Simulation summary

Crystal & Space group & Case & Theory & Theoretical smallest direct gap [eV] \\
\hline
orthorhombic PtSnSe & Pca2$_{1}$, #29 & (100) face, film 12.5 angstroms in thickness & HSE06 hybrid DFT & 0.247 \\